DFT results

Calculations on PtS2Cl6 in No. 2 with r2SCAN+D3(BJ) yield a minimum optical phonon frequency ω_min at the Γ point (imaginary modes negative) of 60.63 cm⁻¹.

Calculations on Pt3Cd in No. 221 (ε_biax = +1.6% in the (001) plane) with DFT-PBEsol yield a minimum optical phonon frequency ω_min at the Γ point (imaginary modes negative) of 102.9 cm⁻¹.

Calculations on rock-salt MgSe in No. 225 (+5.4% [110]/[001] shear strain) with PET-OMAD-S (machine-learned potential) yield a minimum optical phonon frequency ω_min at the Γ point (imaginary modes negative) of 187.5 cm⁻¹, a lattice thermal conductivity (κxx + κyy + κzz)/3 at room temperature of 9.246 W m-1 K-1 and an average κL at room temperature (isotopically pure) of 9.481 W m-1 K-1.

Calculations on PbGe8Si3 in P3m1 (at 2 GPa) with DFT-PBEsol yield a minimum optical phonon frequency ω_min at the Γ point (imaginary modes negative) of 27.38 cm⁻¹.

With DFT (r2SCAN), we obtain for Sr2AlNbO6 in No. 87 (-1.2% uniaxial strain parallel to [110]) (remark: doubtful) a minimum optical phonon frequency ω_min at the Γ point (imaginary modes negative) of 20.70 cm⁻¹, an ε∞ (isotropic average) of 4.237 and an isotropically averaged refractive index n(λ → ∞) of 2.058.

Calculations on rhombohedral WS2 (-2.4% uniaxial strain parallel to [1-100]) with r2SCAN+D3(BJ) yield a minimum optical phonon frequency ω_min at the Γ point (imaginary modes negative) of 300.3 cm⁻¹.

With rVV10, we obtain for Sc2SeTe2 in No. 166 a minimum optical phonon frequency ω_min at the Γ point (imaginary modes negative) of 51.28 cm⁻¹.

Calculations on SbAsN6 in No. 146 with r2SCAN+D4 yield a minimum optical phonon frequency ω_min at the Γ point (imaginary modes negative) of 133.5 cm⁻¹.

Calculations on ZrMo3S6Te2 in No. 156 with rVV10 yield a minimum optical phonon frequency ω_min at the Γ point (imaginary modes negative) of 13.44 cm⁻¹.

Calculations on chalcopyrite ZnGeSb2 (ε_biax = -3% in the (001) plane) with DFT (LDA) yield a minimum optical phonon frequency ω_min at the Γ point (imaginary modes negative) of 47.87 cm⁻¹.

With SevenNet-0 (machine-learned potential), we obtain for Rb2SeO2F4 in No. 139 a minimum optical phonon frequency ω_min at the Γ point (imaginary modes negative) of 49.27 cm⁻¹.

Calculations on BeZn3O4 in No. 121 (under 2.5 GPa pressure) with hybrid DFT (HSE06) yield a minimum optical phonon frequency ω_min at the Γ point (imaginary modes negative) of 151.8 cm⁻¹.

Calculations on ordered Sc0.5Ga0.5N in No. 26 with DFT-PBEsol yield a minimum optical phonon frequency ω_min at the Γ point (imaginary modes negative) of 109.9 cm⁻¹, a lattice thermal conductivity (κxx + κyy + κzz)/3 at room temperature of 38.60 W m-1 K-1 and an average κL at room temperature (isotopically pure) of 39.45 W m-1 K-1.

Calculations on HgZn5S4Te2 in R3 with Stillinger-Weber (force field) yield a minimum optical phonon frequency ω_min at the Γ point (imaginary modes negative) of 73.10 cm⁻¹.

With DFT-PBEsol, we obtain for Cu2La2Sb2N in No. 139 a minimum optical phonon frequency ω_min at the Γ point (imaginary modes negative) of 58.11 cm⁻¹.

Calculations on ScAl3Ga2N6 in P3m1 with DFT-PBEsol yield a minimum optical phonon frequency ω_min at the Γ point (imaginary modes negative) of 73.68 cm⁻¹, an ε∞ (isotropic average) of 5.474, an isotropically averaged refractive index n(λ → ∞) of 2.340 and a birefringence (ne − no) of 0.008.

Calculations on Ti2Bi in No. 139 (ε_biax = +2% in the (100) plane) with DFT (r2SCAN) yield a minimum optical phonon frequency ω_min at the Γ point (imaginary modes negative) of 68.38 cm⁻¹.

With hybrid DFT (HSE06), we obtain for SrNiRuGe2 in No. 119 (ε_biax = +1.5% in the (001) plane) a minimum optical phonon frequency ω_min at the Γ point (imaginary modes negative) of 128.4 cm⁻¹.

Calculations on Fr2MgH4 in I4/mmm with DFT-PBEsol yield a minimum optical phonon frequency ω_min at the Γ point (imaginary modes negative) of 48.58 cm⁻¹, an ε∞ (isotropic average) of 4.238, an isotropically averaged refractive index n(λ → ∞) of 2.059 and a birefringence (ne − no) of -0.079.

Calculations on Pd4Ge in No. 65 with hybrid DFT (HSE06) yield a minimum optical phonon frequency ω_min at the Γ point (imaginary modes negative) of 97.61 cm⁻¹.

With DFT-PBEsol, we obtain for BaSeI in Immm a minimum optical phonon frequency ω_min at the Γ point (imaginary modes negative) of 37.17 cm⁻¹, an ε∞ (isotropic average) of 4.358 and an isotropically averaged refractive index n(λ → ∞) of 2.088.

Calculations on Ti2W7 in No. 164 with EAM (force field) yield a minimum optical phonon frequency ω_min at the Γ point (imaginary modes negative) of 93.97 cm⁻¹.

With DFT (r2SCAN), we obtain for Mn6N in P-31m a minimum optical phonon frequency ω_min at the Γ point (imaginary modes negative) of 179.6 cm⁻¹.

Calculations on TaNb2S2Se4 in No. 156 with r2SCAN+rVV10 yield a minimum optical phonon frequency ω_min at the Γ point (imaginary modes negative) of 21.40 cm⁻¹.